Simulation summary

Within r2SCAN+rVV10, CsKZrCl<sub>6</sub> [P-31c] is found to have a mean Bader basin volume (Cs) of 39.1 Å³, a mean Bader basin volume (K) of 21.9 Å³, a mean Bader basin volume (Zr) of 11.6 Å³ and a mean Bader basin volume (Cl) of 35.7 Å³.
HgSiF<sub>6</sub> [R-3] was studied in DFT-r2SCAN, where its mean Bader basin volume (Hg) equals 17.8 Å³, its mean Bader basin volume (Si) equals 2.3 Å³ and its mean Bader basin volume (F) equals 13.3 Å³.
Y3Ni7Al2 [R-3m] was studied in DFT-r2SCAN, where its mean Bader basin volume (Y) equals 14.8 Å³, its mean Bader basin volume (Ni) equals 16.9 Å³ and its mean Bader basin volume (Al) equals 7.9 Å³.
Within r2SCAN+rVV10, ordered Na<sub>0.8</sub>Li<sub>0.2</sub>Br [R-3m] is found to have a mean Bader basin volume (Na) of 9.3 Å³, a mean Bader basin volume (Li) of 4.1 Å³ and a mean Bader basin volume (Br) of 40.8 Å³.
La<sub>6</sub>CoRh<sub>2</sub> [P2<sub>1</sub>/c] was studied in DFT-r2SCAN, where its mean Bader basin volume (La) equals 30.0 Å³, its mean Bader basin volume (Co) equals 23.1 Å³ and its mean Bader basin volume (Rh) equals 32.5 Å³.
RaGdCuS<sub>3</sub> [Cmcm] was studied in DFT-r2SCAN, where its mean Bader basin volume (Ra) equals 29.8 Å³, its mean Bader basin volume (Gd) equals 16.3 Å³, its mean Bader basin volume (Cu) equals 13.7 Å³ and its mean Bader basin volume (S) equals 28.8 Å³.
Within DFT-r2SCAN, Hf3Se4 [C2/m] is found to have a mean Bader basin volume (Hf) of 14.7 Å³ and a mean Bader basin volume (Se) of 27.4 Å³.
La<sub>5</sub>InAl<sub>2</sub> [I4/mcm] was studied in DFT-r2SCAN, where its mean Bader basin volume (La) equals 29.5 Å³, its mean Bader basin volume (In) equals 42.1 Å³ and its mean Bader basin volume (Al) equals 33.9 Å³.